{"formula": "amorphous hydrogenated silicon carbonitride (a-SiCN:H) containing 21 at.% hydrogen (Si₄₆N₃₂C₂₆H₂₈ model)", "case": "reaction Si-C + NH3 → Si-NH2 + H-C of one molecule with one Si-C bond, at one 1.91 Å bond picked for a low product, with the attacked Si bonded to 2 N and 2 C, and the leaving C to 1 H and 3 Si at angles of 84°, 114° and 122° to the bond, before the molecule comes", "xc": "r2SCAN+rVV10", "remark": "the glass is a bond-switching model", "q_Bader(attacked Si) [e]": 2.94, "Bader effective charge of the departing C atom [e]": -2.09}
{"formula": "gas-phase reaction MoCpH(CO)3 + H2 → MoH2(CO)3 + CpH", "xc": "PBE0-D3(BJ)", "remark": "not checked against measurements; the saddle lies below the separated products; oxidative addition wasn't searched", "one-step barrier height in enthalpy at 298 K with respect to the free reactants [kJ mol⁻¹]": 239.4, "entropic term ΔS‡ of the one-step barrier at 298 K and 1 bar, measured from separated reactants [J/(mol K)]": -113}